Simulation summary

Within hybrid DFT (HSE06), CuBTeSe (space group Cc) (remark: without LO-TO splitting) is found to have a highest Γ-point phonon frequency of 579 cm⁻¹.

Ni7Cu (space group Fm-3m) (on the lattice of Pd7Cu) was studied in EAM (force field) (remark: without LO-TO splitting), where its highest Γ-point phonon frequency equals 151 cm⁻¹.

Within DFT (PBEsol), CdGeN2 (space group R-3m) (remark: without LO-TO splitting) is found to have a highest Γ-point phonon frequency of 896 cm⁻¹.

TaW2Mo5 (space group I4/mmm) was studied in EAM (force field) (remark: without LO-TO splitting), where its highest Γ-point phonon frequency equals 259 cm⁻¹.

Within PET-MAD-S 1.6 (machine-learned potential), LiVN2 (space group I-42d) (remark: without LO-TO splitting) is found to have a highest Γ-point phonon frequency of 839 cm⁻¹.

Within DFT (LDA), AsS2 (space group C2/m) (remark: without LO-TO splitting) is found to have a highest Γ-point phonon frequency of 456 cm⁻¹.

CoZrF6 (space group R-3) was studied in DFT (PBEsol) (remark: without LO-TO splitting), where its highest Γ-point phonon frequency equals 642 cm⁻¹.

Au2S (space group Pn-3m) (external pressure of 2 GPa) was studied in DFT (PBEsol) (remark: without LO-TO splitting), where its highest Γ-point phonon frequency equals 424 cm⁻¹.